Computed values

When the Al-La compound Al$_2$La (Fd$\bar{3}$m) is calculated with PBEsol + defect scattering theory (remark: not checked against measurements; this defect holds the excess only above a site fraction of about 1e-09 at 400 °C), the residual resistivity per at.% excess La in the dilute limit, with La_Al antisite defects is 54.0 μΩ·cm.